SevenNet-l3i5 (machine-learned potential) predicts that Zr2TiAg3 (P4/mmm) has a volume of 19 Å3/atom.

RPA@r2SCAN gives NaBiSTe (R3m, no. 160) (remark: doubtful: it includes the strain energy of another functional's geometry) an E$_f$ of -0.8 eV atom⁻¹.

r2SCAN meta-GGA gives Sr$_2$ZnN$_2$O$_8$ (C2/m, no. 12) a hole effective mass m$_h$* harmonically averaged over directions of 1.515 m_0.

HSEsol gives omega-phase titanium (under +2.4% shear between [11-20] and [1-100]) a density of states within about 0.2 eV of the Fermi energy of 0.483 states/eV per atom, an average Fermi velocity of 2.439 10⁵ m/s, an E$_{strained}$ − E$_{unstrained}$ of 1.922 meV/atom and a stress in shear of 1.656 GPa.

DFT (PBEsol) predicts that BaLa$_2$CaS$_5$ (I4/mcm, no. 140) has a volume of 26 Å3/atom.

LAK predicts that In$_2$GaB$_2$N$_5$ (Cm, no. 8) has a calculated lowest direct bandgap of 1.657 eV.

SCAN predicts that VWSi$_2$C$_4$ (P3m1, no. 156) has a density of states within about 0.2 eV of the Fermi energy of 0.301 states/eV per atom.

DFT (PBEsol) gives InBr (Cmcm) (-3% biaxial strain in the (010) plane) a lowest q = 0 optical phonon frequency ν$_{opt}$ (minus sign if imaginary) of 26.05 cm^-1.

r2SCAN meta-GGA predicts that BeFe$_2$Si (P4/mmm, no. 123) has a compression modulus of 233 GPa.

DFT (PBEsol) gives Zn$_2$Bi$_2$O$_7$ (C2/m, no. 12) a calculated energy band gap of 0.0 eV.

HSE06 hybrid DFT predicts that Co2Pd2Ni3 (Cm) has a density of states within about 0.2 eV of the Fermi energy of 0.316 states/eV per atom, a spin polarization near the Fermi level of -34.00 % and a maximum spin magnetic moment on a single atom of 2.295 μ_B.

r2SCAN meta-GGA gives an isolated sheet of Ge3TeSeS4 (lattice parameters set to Sn3TeSeS4 values) (remark: doubtful) a CBM depth below vacuum of 5.8 eV.

r2SCAN+rVV10 predicts that Ga$_3$AlNAs$_3$ (Pmm2, no. 25) (remark: doubtful: it includes the strain energy of another functional's geometry) has an E$_f$ of -0.4 eV atom⁻¹.

HSE06 hybrid DFT predicts that CsCdIrCl$_6$ (P312, no. 149) (remark: doubtful) has a CBM effective mass of 3.17 m_0.

mBEEF gives Al$_3$NbMo$_4$ (P4/mmm, no. 123) a calculated energy band gap of 0.0 eV.

r2SCAN meta-GGA gives ordered In$_{0.8}$Ga$_{0.2}$Sb (R-3m, no. 166) (at 3 GPa) a density of states within about 0.2 eV of the Fermi energy of 0.537 states/eV per atom.